Computed values

## Al3As2Sb in #119
DFT (PBEsol) results
lowest optical phonon at the zone centre (negative if imaginary): 67.19 cm⁻¹